MoFeIr6 (P4/mmm), neutral Fe vacancy, 32-atom cell, from the pure elements | r2SCAN+rVV10 (remark: not the ground state; doubtful: it includes the strain energy of another functional's geometry) | energy of formation 2.47 eV
Cu₂GeSTe₂ (Cm), neutral antisite Cu on the Ge sublattice, 30-atom cell, from the pure elements | BEEF-vdW (remark: doubtful: it includes the strain energy of another functional's geometry) | energy of formation 0.06 eV
Ta₃In₂Se₆ (C2), neutral vacant In site, 33-atom cell, from the pure elements | r²SCAN | energy of formation 0.07 eV
PbBi₃Fe₃TiO₁₂ (P1), neutral antisite Pb on the Bi sublattice (site 2 of 3), 40-atom cell, from the pure elements | vdW-DF-C09 (remark: not the ground state; doubtful: it includes the strain energy of another functional's geometry) | energy of formation 0.00 eV
Ti₄MoAl₃ (Cm), neutral vacant Ti site (next to 2 Al, 2 Mo and 8 Ti), 32-atom cell, from the pure elements | GGA-PBEsol | energy of formation 2.63 eV
YAu₄Sn (P4/mmm), neutral vacant Y site, 24-atom cell, from the pure elements | r2SCAN+SOC | energy of formation 3.98 eV
Hf₃Sn₂Se₅Te₅ (P1), neutral vacant Te site (site 3 of 5), 30-atom cell, from the pure elements | r2SCAN+D3(BJ)-ATM (remark: doubtful: it includes the strain energy of another functional's geometry) | energy of formation 2.40 eV
YScTa₂O₈ (P2), neutral H in an interstitial position, 24-atom cell, from the pure elements | r²SCAN | energy of formation 2.07 eV
Zr₃SnTe₈ (P6₃mc), neutral Sn self-interstitial, 24-atom cell, from the pure elements | r²SCAN | energy of formation -0.88 eV
Sn4GeSi7 (Cm), neutral Sn vacancy (site 4 of 4), 36-atom cell, from the pure elements | HSE (remark: doubtful: it includes the strain energy of another functional's geometry) | energy of formation 1.04 eV
Ti₅VC₃N₃ (Pm), neutral vacant Ti site (next to 1 C and 5 N), 24-atom cell, from the pure elements | GGA-PBEsol | energy of formation 5.07 eV
Sr3Pd7Si2 (C2/m), neutral Pd vacancy (6-fold site), 36-atom cell, from the pure elements | PET-OMat-S (machine-learned potential) | energy of formation 1.70 eV
La₂Pd₃CuAl₄ (P4̄m2), neutral antisite Al on the Pd sublattice (4-fold site), 30-atom cell, from the pure elements | r2SCAN+D3(BJ)-ATM+SOC (remark: doubtful: it includes the strain energy of another functional's geometry) | energy of formation 0.81 eV
Ag₂ZnCl₄ (I4̄), neutral antisite Ag on the Zn sublattice, 35-atom cell, from the pure elements | PET-OMat-S+D3(BJ) (machine-learned potential) | energy of formation 2.36 eV
TiSn₃NbS₁₀ (P3m1), neutral antisite S on the Sn sublattice (site 1 of 3), 45-atom cell, from the pure elements | HSE06+D3(BJ) (remark: doubtful: it includes the strain energy of another functional's geometry) | energy of formation 3.40 eV
HfSn₂S₂Se₄, neutral vacant Se site (next to 2 Hf and 1 Sn) in a sheet, 27-atom cell, from the pure elements | r2SCAN+rVV10 (remark: doubtful: it includes the strain energy of another functional's geometry) | energy of formation 2.01 eV
Pt₃SnSeS₇ (Cm), neutral vacant S site (site 4 of 7), 24-atom cell, from the pure elements | rVV10 (remark: doubtful: it relaxed to a cell whose proportions differ from the given one's by over 8%) | energy of formation 2.09 eV
Sn₄Ge₃Si₉ (Pm), neutral Ge self-interstitial, 32-atom cell, from the pure elements | OFR2 (remark: doubtful: it includes the strain energy of another functional's geometry) | energy of formation 3.06 eV
Bi2Sb4SeTe8 (P3m1), neutral Bi-on-Sb antisite (site 2 of 4), 45-atom cell, from the pure elements | LDA (remark: doubtful: it includes the strain energy of another functional's geometry) | energy of formation -0.36 eV
SrPdRhGe₂ (P4/nmm), neutral antisite Ge on the Rh sublattice, 30-atom cell, from the pure elements | GGA-PBEsol (remark: doubtful) | energy of formation 1.50 eV
Sr₈BiSb₅ (I4̄), neutral vacant Sr site (site 2 of 2), 28-atom cell, from the pure elements | PET-OMat-S (machine-learned potential) | energy of formation 3.22 eV
TaNbMoP₃ (Cm), neutral antisite Mo on the Ta sublattice, 36-atom cell, from the pure elements | PET-MAD-S 1.6 (machine-learned potential) | energy of formation 0.68 eV
MgIn₂ (I4/mmm), neutral antisite Mg on the In sublattice, 27-atom cell, Mg-rich | GGA-PBEsol | energy of formation -0.28 eV
RbCa₂Cl₅ (Immm), neutral vacant Cl site (3-fold site), 32-atom cell, from the pure elements | GGA-PBEsol | energy of formation 4.43 eV
elpasolite Rb₂KNiF₆, neutral vacant K site, 40-atom cell, from the pure elements | GGA-PBEsol | energy of formation 3.34 eV
CaPd4In2Sn (R-3m), neutral In-on-Pd antisite (14-fold site), 32-atom cell, from the pure elements | r²SCAN (remark: doubtful) | energy of formation 1.86 eV
Au₂Cu₃InSn₆ (R3̄), neutral antisite In on the Au sublattice, 24-atom cell, from the pure elements | r2SCAN+SOC (remark: doubtful: it includes the strain energy of another functional's geometry) | energy of formation 0.64 eV
NbV₂C₂ (R3̄m), neutral vacant C site, 35-atom cell, from the pure elements | GGA-PBEsol | energy of formation 1.61 eV
Sc₄BiSb₂ (I4̄2d), neutral H in an interstitial position, 28-atom cell, from the pure elements | GGA-PBEsol | energy of formation -0.36 eV
AuNiSb (F4̄3m), neutral vacant Au site, 24-atom cell, from the pure elements | PET-OMAD-S (machine-learned potential) | energy of formation 0.64 eV
Zr₃Ta₂WC₆ (P1), neutral vacant Zr site (site 2 of 3), 36-atom cell, from the pure elements | r²SCAN (remark: doubtful: it includes the strain energy of another functional's geometry) | energy of formation 5.55 eV
Hf₃Ta₂NbC₆ (P1̄), neutral vacant Ta site, 24-atom cell, from the pure elements | HSE (remark: doubtful: it includes the strain energy of another functional's geometry) | energy of formation 7.48 eV